Simulation summary

Compound	Case	Method	Remark	Result
Al$_2$O$_3$(1$\bar{1}$02) (α phase) with a hydroxylated surface of 4.1 terminal and 4.1 bridging OH per square nanometre	etch step *Al + *OH + HCl(g) → *Al-Cl + H2O(g) (HCl turning OH into H2O), 1.22 nm² surface cell	r2SCAN+rVV10	-	highest occupied level of the slab (before the step, relative to vacuum) -6.53 eV; lowest unoccupied level of the slab (before the step, relative to vacuum) -1.34 eV; highest occupied level of the slab (after the step, with any gaseous product gone, relative to vacuum) -6.81 eV; lowest unoccupied level of the slab (after the step, with any gaseous product gone, relative to vacuum) -1.88 eV
amorphous SiO$_2$ surface with 4.1 fluorine atoms per square nanometer	etch step (*O)SiF3 + HF(g) + H2O(g) → *OH + H2O(g) + SiF4(g) (HF breaking the last Si-O back bond, with H2O as the proton's relay; once the site has reacted with 2 HF), four-coordinate Si site, Si-F = 1.56/1.57/1.57 Å and Si-O = 1.60 Å in the initial state, 1.60 Å bond dissociates, 1.45 nm² periodic cell	r2SCAN+rVV10	one edge is a state of the slab's back; one patch of a glass that a learned potential made; one site of one small amorphous model; the surface is metastable, as it has a lower form	highest occupied level of the slab (before the step, relative to vacuum) -8.70 eV; lowest unoccupied level of the slab (before the step, relative to vacuum) -2.14 eV; highest occupied level of the slab (after the step, with any gaseous product gone, relative to vacuum) -8.74 eV; lowest unoccupied level of the slab (after the step, with any gaseous product gone, relative to vacuum) -2.34 eV
otherwise H-terminated diamond(111)	reaction BH2* → BH* + H* (decomposition of an adsorbed fragment; the group's H moves to a surface C atom that is two bonds from its site) at two neighbouring top atoms (C-BH2 and bare C), 0.88 nm² supercell	r2SCAN+rVV10	its k-points omit Γ, so the gap may be too wide	highest occupied level of the slab (before the step, relative to vacuum) -4.19 eV; lowest unoccupied level of the slab (before the step, relative to vacuum) -2.24 eV
(0001) face of β-Si$_3$N$_4$ carrying 6.0 Si–H and 6.0 NH per nm²	etch step (*N)2(*NH)SiH + H2O(g) → (*N)(*NH)SiH(OH) + *NH (H2O breaking the Si-N back bond (to *N)), 1.50 nm² surface cell	r2SCAN+rVV10	-	highest occupied level of the slab (before the step, relative to vacuum) -5.15 eV; lowest unoccupied level of the slab (before the step, relative to vacuum) -0.63 eV; change in the cell's outward dipole (with the products adsorbed, from the surface before the step) -0.02 e Å